* m-Hf0.5Zr0.5O2 (-101) slab in vacuum (P21/c, 16 cation layers), alternating Hf and Zr planes, bare surfaces: one-shot HSE06 on r2SCAN+rVV10 orbitals and geometries (remark: not checked against measurements; the k-mesh can miss a band edge) mean electron affinity χ of the two faces, referenced to the bulk conduction band minimum 2.17 eV
* free-standing (110) slab of polar orthorhombic (Pca21) HfO2 with 8 cation layers, polar axis [001], replacements of 3 O by 2 N, 1 per side per 36 Å² cell: r2SCAN+rVV10 (remark: not checked against measurements; the k-mesh can miss a band edge) mean electron affinity χ of the two faces, referenced to the bulk conduction band minimum 1.10 eV
* a free-standing (010) film of 6 cation layers cut from polar orthorhombic (Pca21) ZrO2, polar axis c, with 2 NH3 taken up on each face per 27 Å² cell: HSE06 on r2SCAN+rVV10 geometries (remark: not checked against measurements; sensitive to the arrangement of H; the k-mesh can miss a band edge) mean electron affinity χ of the two faces, referenced to the bulk conduction band minimum 0.53 eV